DFT results

PBE gives a (010)-oriented surface of Ti3CoPd2Ge3 [Amm2] (slab thickness = 5.7 Å) a mean nearest-neighbour distance of 2.537 Å, a slab thickness between the outermost nuclei of 3.949 Å and a smallest interatomic separation of 2.496 Å. SevenNet-l3i5 (machine-learned potential) gives a V_{Li}^0 center (5-fold site) in Li4AgF5 [C2/m] (30-atom cell, μi = μi(pure element)) a defect formation energy of 4.32 eV.